Computed values

Formula	System	Method	Remark	E_bind (> 0 if bound) relative to interstitial H 4.1 Å into amorphous Al₂O₃, E_F at CBM (a-InGa₃Zn₂O₈) [eV]
an O vacancy with added H near the interface of amorphous Al2O3 on amorphous InGa3Zn2O8	5.2 Å into the amorphous Al2O3 from interface 1	r²SCAN	one site in one model; a lower structure may be missing; not checked against measurements	0.34